DFT results

With transition-state theory on r2SCAN+rVV10, we obtain for the reaction [C2H5O]* + Ru(tmm)(CO)3 → [C2H5O]Ru(tmm)(CO)2* + CO (Ru(tmm)(CO)3 = tricarbonyl(trimethylenemethane)ruthenium) at a full inhibitor layer of ethanol (bound by EtOH → C2H5O* + ½ H2; 5.7 per nm²), less one molecule per cell, on pristine Ru(0001) (1.57 nm² cell, gas at 10 Pa) (remark: not checked against measurements; from a constrained structure, not a true saddle; the top may be a constrained point on the way into the layer; with estimated vibrations) a Arrhenius activation energy of the reaction from the adsorbed state (250 °C) of 0.35 eV, a log10 of the prefactor of the reaction from the adsorbed state in s⁻¹ (250 °C) of 12.1, a log10 of the rate constant of the reaction from the adsorbed state in s⁻¹ (250 °C) of 8.6, a log10 of the reverse rate constant in s⁻¹ (250 °C) of -0.8 and a log10 of the reaction probability per collision (250 °C) of -5.9.